Simulation summary

rev-vdW-DF2 predicts that solid Y(C13H28N3)(C5H5)2 (C13H28N3 has SMILES CC(C)N=C([N-]C(C)C)N(C(C)C)C(C)C) (crystal of discrete molecules packed in P21/c, 4 f.u. in the primitive cell) has a mean Y-N bond length of 2.330 Å, a mean Y-C bond length of 2.662 Å, a shortest intermolecular C-H contact of 2.64 Å, a shortest intermolecular H-H contact of 2.19 Å and a shortest intermolecular C-C contact of 3.59 Å.